DFT results

* YVSi2 in Pmc21, (010) surface plane, 16.1 Å film: DFT-PBE surface energy per unit area 1.37 J m-2
* ZrNb3C2N2 in P3m1, (11-20) surface plane, 7.7 Å film: PET-OMat-S (machine-learned potential) surface energy per unit area 2.58 J m-2
* Zn2SSe in P3m1, (11-20) surface plane, 3.9 Å film: DFT (LDA) surface energy per unit area 0.52 J m-2
* monoclinic GaAlO3 in C2/m, (100) surface plane, 5.8 Å film: RPBE (remark: doubtful: it includes the strain energy of another functional's geometry) surface energy per unit area 0.53 J m-2
* CdZnS2 in P3m1, (11-20) surface, 4.0 Å film: CHGNet 0.3.0+D3(BJ) (machine-learned potential) surface energy per unit area 0.42 J m-2
* monoclinic Ga2O3, (110) surface plane, 6.0 Å film: DFT-PBE (remark: doubtful: the cells may differ in a second way, such as a distortion that only some of them made, so their differences needn't come from the stated change) surface energy per unit area 0.99 J m-2
* SnGe4C in P3m1, (11-20) surface plane, 7.8 Å film: DFT-PBE surface energy per unit area 0.33 J m-2
* SnSiO4 in C2221, (110) surface plane, 15.3 Å film: r2SCAN+D3(BJ) surface energy per unit area 0.70 J m-2
* InAl2As3 in I-4m2, (100) surface plane, 6.2 Å film: DFT-PBEsol surface energy per unit area 0.76 J m-2
* GaAl4As5 in Imm2, (100) surface plane, 8.1 Å film: MACE-MPA-0 (machine-learned potential) surface energy per unit area 0.63 J m-2
* HfZrIn2 in P21/m, (010) surface plane, 10.2 Å film: DFT (LDA) (remark: doubtful: it includes the strain energy of another functional's geometry) surface energy per unit area 1.62 J m-2
* A-type Y2O3 in P-3m1, (0001) surface, 5.8 Å film: WC (remark: doubtful: it includes the strain energy of another functional's geometry) surface energy per unit area 0.85 J m-2 [observed: Y2O3 (cubic, Ia-3): mean surface energy 1.66 J/m² (surface enthalpy)]